magnesium titanium oxide (Mg2TiO3) (No. 71) by r2SCAN+U → volume 9.9 Å³ per atom
FeBSe3 (No. 58) by r2SCAN+rVV10 → volume 15.7 Å³ per atom
Ca3P2 (calcium phosphide) (No. 164) by r2SCAN → volume 26.5 Å³ per atom
Tl2MoO6 (C2/c) by r2SCAN → volume 13.2 Å³ per atom
Y2ZnGeO6 (C2/c) by r2SCAN → volume 13.5 Å³ per atom
lanthanum copper silicide (LaCu5Si) (No. 140) by r2SCAN → volume 15.7 Å³ per atom
gold silicide (AuSi) (No. 63), no spin by r2SCAN → volume 19.4 Å³ per atom
vanadium palladium arsenide (VPdAs) (No. 189) by r2SCAN → volume 15.6 Å³ per atom
GaTi4SbO12 (No. 18) by r2SCANh → volume 10.2 Å³ per atom
Fe2Pd4SeS3 (No. 8), no spin by r2SCAN → volume 14.7 Å³ per atom
Ir2VO7 (P21/c) by r2SCAN+rVV10 → volume 10.4 Å³ per atom
sodium nickel vanadium fluoride (NaNiVF7) (No. 74) by r2SCAN+U → volume 14.0 Å³ per atom
nickel indium phosphide (Ni3InP5) (No. 6) by r2SCAN+rVV10 → volume 14.5 Å³ per atom
Ga2CrO5 (P2/m) by r2SCAN+U → volume 10.6 Å³ per atom
Th3SbAs3 (No. 129) by r2SCAN+rVV10 → volume 26.9 Å³ per atom
Mn2BeAl (F-43m) by OFR2 → volume 10.4 Å³ per atom